DFT results

At the DFT-PBE level, MoTiC₂ (P-3m1) shows a ΔHf of -0.25 eV/atom.
According to DFT-PBE, body-centered cubic Ru (remark: doubtful: the cell is unstable against strain in DFT) has a c11 of 45.99 GPa, a c12 of 397.0 GPa and a c44 of 173.7 GPa.
According to PET-OMat-S (machine-learned potential), AuCo4GaS8 (F-43m) (at 8 GPa) has a V/N of 15.3 A^3/atom.
At the DFT (LDA) level, InGa₅P₂As₄ (Pm) (remark: doubtful: it includes the strain energy of another functional's geometry) shows a ΔHf of -0.30 eV/atom.
At the PBE+D3(BJ) level, SbVS₄ (P-6m2) (antiferromagnetic order between adjacent (0001) planes) shows a magnetization M of 0.00 μB/atom.
At the DFT-r2SCAN level, ordered Si₀.₅Ge₀.₅O₂ (I4₁md) shows a hole eff. mass (directional harmonic avg.) of 1.269 m₀.
At the DFT-r2SCAN level, NiIn2O4 (I4/mmm) (on the lattice of NiY2O4) shows a magnetization M of 0.24 μB/atom.
At the DFT-PBE level, a free-standing 2D crystal of ZrPbS₂Se₂ shows a mean density of states in a window of roughly ±0.2 eV centred on EF of 0.252 states/eV per atom.
At the DFT-r2SCAN level, BaCaZr2O6 (P4/mmm) (remark: doubtful: it includes the strain energy of another functional's geometry) shows a ΔHf of -3.52 eV/atom.
At the BLYP level, SbBPAs (R3m) shows a total DOS at the Fermi energy of 0.186 states/eV per atom and a Fermi velocity averaged over the Fermi surface of 6.102 10⁵ m/s.
At the WC level, zincblende Si₀.₅Ge₀.₅ (+1.6% biaxial strain parallel to (110), zero out-of-plane strain) shows an E(ε) − E(0) of 6.683 meV atom⁻¹ and a mean in-plane stress σ∥ (positive = tensile) of 3.059 GPa.
According to MACE-MPA-0 (machine-learned potential), RuIrO4 (P-421m) (+1.5% biaxial strain in the (110) plane) has a V/N of 11.2 A^3/atom.